DFT results

With r2SCAN, we obtain for the (100) surface of HfCa2O4 (space group Pbam) (11.4 Å thick layer) an ionization potential of 5.9 eV.
With HSE06, we obtain for the point defect As_B in cubic boron nitride (1/27 substitution) a substitution energy of 14.1 eV.
With HSE06, we obtain for the point defect V_S^0 (next to 1 Mn and 2 Sn) in SnMn2S6 (space group C2/m) (supercell size: 27 atoms, reference: pure elements) (remark: doubtful: it includes the strain energy of another functional's geometry) a defect formation energy of 1.2 eV.
With r²SCAN+rVV10, we obtain for the (100) surface of AuPdSrAs2 (space group P4/nmm) (6.7 Å thick layer) a density of states within about 0.2 eV of the Fermi level of 0.610 states/eV per atom.
Calculations on the (101) surface of NiNb4As (space group P4/mcc) (7.8 Å thick layer) with HSE06 yield a computed band gap of 0.0 eV.
With MACE-MPA-0 (machine-learned potential), we obtain for Y3PtIn3Sn2 (space group P-62m) (remark: without LO-TO splitting) a top optical phonon of 155 cm⁻¹.
Calculations on the (010) surface of AuRuLa4 (space group C2/c) (12.7 Å thick layer) with HSE06 yield a work function of 2.9 eV.
Calculations on the (010) surface of GeSiO4 (space group Pc) (21.2 Å film) with PBEsol yield a computed smallest direct gap of 2.907 eV.
With r2SCAN, we obtain for the point defect V_Mg^0 in a sheet of Sn3MgO4 (supercell size: 32 atoms) a net spin moment of the cell of 2 μB and a largest spin moment on one atom of 0.108 μB.
With PBEsol, we obtain for the point defect V_Ag^0 in InAg2AuSc4 (space group R-3m) (supercell size: 32 atoms) a density of states within about 0.4 eV of the Fermi level of 0.931 states/eV per atom.
Calculations on the point defect V_Sc^0 (site 4 of 4) in InSc4YN6 (space group Pm) (supercell size: 24 atoms, reference: pure elements) with r2SCAN yield a defect formation energy of 10.4 eV.
With r²SCAN+D4, we obtain for the (11-20) surface of Ba5Sr2 (space group R-3m) (3.4 Å film) a work function of 2.3 eV.
With SevenNet-0 (machine-learned potential), we obtain for FePtNi (space group C2) (remark: without LO-TO splitting) a top optical phonon of 201 cm⁻¹.
With r²SCAN+D3(BJ)-ATM, we obtain for the (100) surface of InAg8 (space group I4/mmm) (4.3 Å thick layer) (remark: doubtful) a density of states within about 0.2 eV of the Fermi level of 0.228 states/eV per atom.
Calculations on Mo8Ta (space group I4/mmm) with EAM (force field) yield a bulk modulus of 255 GPa.
Calculations on the (010) surface of CuNiPdLa2 (space group P21/m) (8.3 Å thick layer) with PBEsol yield a work function of 3.1 eV.